{"compound": "ordered Ta₅Mo₀.₅W₀.₅", "space_group": "C2/m, monoclinic", "system": "(001)-plane biaxial strain: +1.5%", "method": "DFT (r2SCAN)", "unit cell dimension a [Å]": 5.795, "cell parameter along the b axis [Å]": 9.362, "unit-cell parameter c [Å]": 8.392, "volumetric mass density [g cm⁻³]": 16.23, "avg. NN distance r_NN [Å]": 2.774, "d_min(Mo–first shell) [Å]": 2.747}
{"compound": "V₃Ru", "space_group": "Immm, orthorhombic", "method": "DFT (r2SCAN)", "unit cell dimension a [Å]": 2.964, "cell parameter along the b axis [Å]": 4.185, "unit-cell parameter c [Å]": 8.486, "volumetric mass density [g cm⁻³]": 8.008, "avg. NN distance r_NN [Å]": 2.564}
{"compound": "Pb5SeTe4", "space_group": "C2/m", "method": "DFT (r2SCAN)", "unit cell dimension a [Å]": 15.15, "cell parameter along the b axis [Å]": 4.571, "unit-cell parameter c [Å]": 11.19, "volumetric mass density [g cm⁻³]": 8.001, "avg. NN distance r_NN [Å]": 3.189, "conventional unit-cell parameter β [degrees]": 119.5}
{"compound": "Sr₂CaPbTe₄", "space_group": "P2/m, monoclinic", "system": "+1% uniaxial strain parallel to [001]", "method": "DFT (r2SCAN)", "unit cell dimension a [Å]": 8.038, "cell parameter along the b axis [Å]": 4.649, "unit-cell parameter c [Å]": 8.169, "volumetric mass density [g cm⁻³]": 5.383, "avg. NN distance r_NN [Å]": 3.272, "d_min(Pb–first shell) [Å]": 3.277}